Calculations on Pd-site Ag in MnFe5PtPd (Amm2) (1 in every 4 substituted) with PET-OMat-S (machine-learned potential) (remark: doubtful: it relaxed to a cell whose proportions differ from the given one's by over 8%) yield a ΔE_sub of 1.17 eV.

Calculations on In-site Ga (12-fold site) in CeIrIn5 (P4/mmm) (1 in every 20 substituted) with PBEsol yield a ΔE_sub of 0.05 eV.

Calculations on N-site O (site 2 of 2) in Hf4InN3 (P6_3/mmc) (1 in every 18 substituted) with PBEsol yield a ΔE_sub of -0.57 eV.

With r²SCAN+rVV10, we obtain for Se-site Sb (site 3 of 3) in TaPtSSe3 (P3m1) (1 in every 12 substituted) a ΔE_sub of 0.89 eV.

With r2SCAN, we obtain for Cu substituting for Au (site 1 of 3) in Ba3Au4 (R-3) (1 in 16) a ΔE_sub of 1.55 eV.

With PBEsol, we obtain for Ni-site Co (5-fold site) in La2PtNi3As4 (C222) (1 in every 9 substituted) a ΔE_sub of 0.07 eV.

With MACE-MPA-0 (machine-learned potential), we obtain for Mn-site As in L21 MnCo2Si (1 in every 8 substituted) a ΔE_sub of 1.11 eV.

With PBEsol, we obtain for La-site Hf (8-fold site) in La4CuO7 (C2/m) (1 in every 12 substituted) (remark: doubtful: two programs disagree under PBEsol) a ΔE_sub of 0.12 eV.